First-principles data

Q: What does PET-OMat-S+D3(BJ) (machine-learned potential) give for a nanosheet of AlB₃P₄ (remark: doubtful: the cell and its end members may not have kept one structure)?
A: The ΔE_mix vs. isostructural 2D BP and 2D AlP is 210.6 meV atom⁻¹.